First-principles data

an optimally tuned hybrid (PBE-based, with a spin-orbit correction) run on NaLaS2 in P2/m finished: excess of the minimum direct energy gap over E_g as predicted by the optimally tuned hybrid = 0.00 eV
an optimally tuned hybrid (PBE-based, with a spin-orbit correction) run on gamma-MoNa2O4 finished: excess of the minimum direct energy gap over E_g as predicted by the optimally tuned hybrid = 0.03 eV
an optimally tuned hybrid (PBE-based, with a spin-orbit correction) run on CdI2-type GeI2 finished: excess of the minimum direct energy gap over E_g as predicted by the optimally tuned hybrid = 0.00 eV
an optimally tuned hybrid (PBE-based, with a spin-orbit correction) run on Mg2OsH6 in Fm-3m finished: excess of the minimum direct energy gap over E_g as predicted by the optimally tuned hybrid = 0.01 eV
an optimally tuned hybrid (PBE-based, with a spin-orbit correction) run on InNaSi2O6 clinopyroxene finished: excess of the minimum direct energy gap over E_g as predicted by the optimally tuned hybrid = 0.14 eV